## marcasite-type RuN2, (0 0 1) surface, 4.0 Å slab
WC results
work function: 3.69 eV

## TiMo3Ga2C2 (P3m1), (11-20) surface, 4.5 Å film
DFT (PBEsol) results
density of states within about 0.2 eV of the Fermi level: 0.727 states/eV per atom

## V2RhPd2 (No. 139), (0 0 1) surface, 9.4 Å slab
vdW-DF3-opt1 results
density of states within about 0.2 eV of the Fermi level: 0.747 states/eV per atom

## Mg3ScRu2Ir2Zn4 (Cm)
SOGGA results
density of states within about 0.4 eV of the Fermi level: 0.534 states/eV per atom

## BaRh2Ge2 (No. 139), As_Ge defect, 25% As substitution
DFT (r2SCAN) results
lattice constant a: 4.128 Å
lattice constant c: 12.69 Å
mean distance from the doped site to its 4 nearest neighbours: 2.420 Å
change in volume per atom: 1.154 %

## TaCuGaAl (Pmmm), neutral Cu-on-Ta antisite, 32-atom cell
HISS results
density of states within about 0.4 eV of the Fermi level: 0.194 states/eV per atom

## HgGa2Te2Se2 (P1)
PET-OMAD-S (machine-learned potential) results
formation energy: -0.37 eV per atom

## AgCuSb (No. 139)
DFT (PBEsol) results
formation energy: 0.04 eV per atom